Simulation summary

formula	space group	functional	result
rhombohedral RhTi3Se6	#148	DFT (r2SCAN)	net magnetization 0.0 μB/atom
orthorhombic Pt3AuO6	#65	DFT (r2SCAN)	wavelength at the reflectance minimum 520 nm; reflectance at the dip 29 %